DFT results

At the rev-vdW-DF2 level, a hexagonal Ca₃PdIn₃Sn₂(10-10) slab (P-62m, #189) (6.5 Å thin film) (remark: doubtful: it includes the strain energy of another functional's geometry) shows a specific surface energy of 0.82 J/m^2.
At the PET-MAD-S 1.6 (machine-learned potential) level, a monoclinic Pt₃Au₂Cu₄(100) slab (C2/m, #12) (12.0 Å thin film) shows a specific surface energy of 1.69 J/m^2.
At the PET-OMat-S (machine-learned potential) level, a tetragonal ScFe₄Si₂(001) slab (P4₂/mnm, #136) (9.3 Å thin film) shows a specific surface energy of 2.39 J/m^2.
According to GGA-PBEsol, a rhombohedral RhPtCu₂(11-20) slab (R3m, #160) (5.3 Å thin film) has a specific surface energy of 2.29 J/m^2.
At the r²SCAN level, a D011 NiAl₃(001) slab (7.2 Å thin film) shows a specific surface energy of 1.30 J/m^2.
According to GGA-PBEsol, the (100) surface of Ru3Co3Ni2Al4 (P2/m) (18.2 Å film) has a specific surface energy of 2.36 J/m^2.
According to EAM (force field), the (110) surface of Fe4NiAl5 (P4/mmm) (6.1 Å film) has a specific surface energy of 1.28 J/m^2.
According to vdW-DF3-opt1, a tetragonal YScIn₂N₄(100) slab (I-4m2, #119) (7.1 Å thin film) (remark: doubtful: it includes the strain energy of another functional's geometry) has a specific surface energy of 1.12 J/m^2.
At the r²SCAN+SOC level, the (010) surface of HfNb2MoC4 (C2/m) (7.9 Å film) (remark: doubtful: it includes the strain energy of another functional's geometry) shows a specific surface energy of 3.13 J/m^2.
At the HSE level, a tetragonal SrAu₂ZnSn(100) slab (I-4m2, #119) (11.0 Å thin film) (remark: doubtful: it includes the strain energy of another functional's geometry) shows a specific surface energy of 0.78 J/m^2.
According to HISS, a cubic YScAuAg(110) slab (F-43m, #216) (9.8 Å thin film) (remark: doubtful: it includes the strain energy of another functional's geometry) has a specific surface energy of 1.09 J/m^2.
At the PET-OMat-S (machine-learned potential) level, a tetragonal MoCo₃Al₂(101) slab (P4/mmm, #123) (5.2 Å thin film) shows a specific surface energy of 2.60 J/m^2.
According to HSE12s, a tetragonal Mg₄CuZn(100) slab (I422, #97) (9.8 Å thin film) (remark: doubtful: it includes the strain energy of another functional's geometry) has a specific surface energy of 0.94 J/m^2.
According to r²SCAN+rVV10, the (010) surface of Mn5Ga6 (Immm) (9.2 Å film) (remark: doubtful: it includes the strain energy of another functional's geometry) has a specific surface energy of 1.66 J/m^2.
According to GGA-PBEsol, a monoclinic PbCd₂Se₃(010) slab (C2/c, #15) (18.5 Å thin film) has a specific surface energy of 0.39 J/m^2.
According to HSE12s, a rhombohedral Ti₃Mo₂(0001) slab (R-3m, #166) (13.7 Å thin film) (remark: doubtful: it includes the strain energy of another functional's geometry) has a specific surface energy of 2.65 J/m^2.